Task: estimate the PBE result for BaHfAl4 (space group F-43m) (+1% isotropic strain within the (111) plane).
Answer: density of states within about 0.2 eV of the Fermi level 0.728 states/eV per atom, energy relative to the unstrained cell 1.404 meV/atom and mean in-plane stress, positive in tension 1.049 GPa

Q: What does LDA give for Ag2NiSn (space group Fm-3m)?
A: The density of states within about 0.2 eV of the Fermi level is 0.497 states/eV per atom, the mean Fermi velocity is 6.480 10⁵ m/s, the elastic constant C11 is 113.2 GPa, the elastic constant C12 is 138.4 GPa and the elastic constant C44 is 54.32 GPa.

Q: What does PBE+SOC give for ZnSiSb2 (space group P4/mmm)?
A: The density of states within about 0.2 eV of the Fermi level is 0.454 states/eV per atom.

Task: estimate the PBE result for BiFeO3 (space group R3m).
Answer: density of states within about 0.2 eV of the Fermi level 0.527 states/eV per atom, spin polarisation near the Fermi level -57.01 % and largest spin moment on one atom 2.689 μB
When BiFeO3 (R3c) is measured, the ordered moment is 3.75 μB (for Fe).

Task: estimate the PW91 result for WGe2 (space group I4/mmm).
Answer: density of states within about 0.2 eV of the Fermi level 0.279 states/eV per atom and mean Fermi velocity 4.613 10⁵ m/s

Q: What does PBE give for Ru3Sb4 (space group C2/m) (uniaxially strained by +0.75% along [010])?
A: The density of states within about 0.2 eV of the Fermi level is 0.574 states/eV per atom.

Task: estimate the PBE result for MnFePtCo (space group P4mm).
Answer: density of states within about 0.2 eV of the Fermi level 0.716 states/eV per atom, mean Fermi velocity 3.008 10⁵ m/s, spin polarisation near the Fermi level -56.16 % and largest spin moment on one atom 3.537 μB

Q: What does optB88-vdW give for A15 Zr3Au (under biaxial strain of +2% in the (110) plane, other dimensions fixed)?
A: The density of states within about 0.2 eV of the Fermi level is 1.161 states/eV per atom.